| Formula | Functional | Remark | Ru-C distance in the transition state (breaking bond) [Å] | Magnitude of the transition state's imaginary frequency (rigid slab) [cm-1] | Net Bader charge on the adsorbate in the transition state [e] | Zero-point correction to the forward barrier [eV] |
|---|---|---|---|---|---|---|
| Ru(CH₃C(CH₂)CH₃)Cl₃* → RuCl₃* + CH₃C(CH₂)CH₃* on the Al/Ru-terminated RuAl(110) surface | rev-vdW-DF2 | the barrier may be far too high, as the path may not begin at the reactant's lowest pose | 3.02 | 105 | -1.55 | -0.07 |